Q: What does r²SCAN give for Sr3ZnSb3 (P-1, #2) (no spin)?
A: The density is 4.91 g/cm3 and the cohesive energy Ec is 3.04 eV per atom.

Task: estimate the r²SCAN result for Sc4Mo2C3O3 (P-3m1, #164).
Answer: atomic volume 10.9 Å³/atom

Task: estimate the r²SCAN result for Rh2PdSi3 (P2_1/c, #14).
Answer: formation energy ΔEcp relative to the most competing phases -9 meV per atom, cohesive energy Ec 5.59 eV per atom and N(EF) 0.17 per eV per atom

Q: What does r²SCAN give for SrRh2Ge4 (P63/mmc)?
A: The density is 7.23 g/cm3, the formation energy ΔEcp relative to the most competing phases is 101 meV per atom, the cohesive energy Ec is 4.53 eV per atom and the N(EF) is 0.35 per eV per atom.

Q: What does r2SCAN+U give for Mn2TiO6 (P2_1, #4)?
A: The enthalpy of formation is -2.31 eV per atom.

Q: What does r2SCAN+rVV10 give for BaY2TiO6 (Pnma, #62)?
A: The atomic volume is 15.1 Å³/atom.

Task: estimate the HSE06 result for Cs2Fe2HfO3(PO4)2 (R32).
Answer: enthalpy of formation -2.43 eV per atom

Task: estimate the r²SCAN result for Cr6Ru (Fmmm, #69).
Answer: magnetic moment 0.00 Bohr magnetons per atom